Calculated properties

1. tetragonal Pd₅Cu₃ [P4/mmm, No. 123]: EAM (force field) volume 13.8 Å^3/atom
2. Mn3FeGe2F12 [C2]: r²SCAN+rVV10 maximum local spin moment 4.337 μB
3. trigonal PbMgZn₂Te₄ [P3m1, No. 156]: PBEsol volume 33.0 Å^3/atom
4. ZrPt2S6 [C2/m], -1.5% uniaxial strain along [010], other dimensions held: rev-vdW-DF2 E(ε) − E(0) 2.611 meV atom⁻¹, applied uniaxial stress (σ > 0 for tension) -2.684 GPa
5. orthorhombic PdO₂F [C222₁, No. 20], -3% (010) biaxial strain: OFR2 DOS within ~0.2 eV of EF 0.471 states/eV per atom
6. monoclinic Mn₇Ni₃ [C2/m, No. 12]: SevenNet-l3i5 (machine-learned potential) (remark: not the ground state) bulk modulus B 133 GPa
7. tetragonal Ca₂TiO₄ [P4₁22, No. 91], under uniaxial strain of +1% in the [001] direction: mBEEF theoretical Eg 3.80 eV
8. triclinic C₆F₈O₄ [P1̄, No. 2], under uniaxial strain of -1.5% in the [100] direction: HSE06+D3 maximum first-shell bond length around oxygen 1.383 angstrom